{"formula": "Al₇GaN₈", "sg": "Cm, monoclinic", "case": "bismuth replacing aluminum, chemically ordered alloy, 4b site, 4 N neighbors, mean bond length 1.89 Å", "xc": "DFT-HSE06", "r_min(Bi–N), charge state q = -1 [Å]": 2.24, "Bi dopant offset from the lattice site at q = -1 [Å]": 0.29, "r_min(Bi–N), charge state q = -2 [Å]": 2.28, "Bi dopant offset from the lattice site at q = -2 [Å]": 0.39}